First-principles data

Calculations on MgNi2Al (P63/mmc) with MACE-MPA-0 (machine-learned potential) (remark: without LO-TO splitting) yield a highest zone-center phonon frequency of 330 cm-1. Calculations on InAl3SbAs3 (P3m1) with TM yield a mean electron effective mass of 0.12 m_e.